Calculated properties

monoclinic Pd7Se2 (P21/c), (100) face, terminated by a half-occupied layer of Pd, with Pd beneath
functional: r²SCAN
work function: 4.83 eV

tetragonal YZn12 (I4/mmm), (100) face, Zn-terminated, with Zn and 4 Zn beneath
functional: r²SCAN
work function: 4.25 eV

tetragonal HoCo2Ge2 (I4/mmm), (101) face, Co-terminated, with Ge beneath
functional: r²SCAN
work function: 4.67 eV

orthorhombic YNiGa (Pnma), (100) face, terminated by a half-occupied layer of Y, with Ga beneath
functional: r²SCAN
work function: 3.37 eV